Computed values

crystal & space group & system & theory & density of states within about 0.2 eV of the Fermi level [states/eV per atom] \\
\hline
monoclinic B3NPAs & #8 & - & r2SCAN & 0.074 \\
rhombohedral Ta2W2Mo & #166 & (11-20) surface plane, 9.0 Å thick & LDA & 0.760 \\